First-principles data

compound  system  functional  remark  mixing energy relative to isostructural WReS$_4$ and WReSe$_4$ sheets [meV per atom]
WReSe3S  sheet  DFT-LDA  doubtful: it includes the strain energy of another functional's geometry  8.794
WReSeS3  sheet  PET-OMat-S (machine-learned potential)  doubtful: the cell and its end members may not have kept one structure  -5.557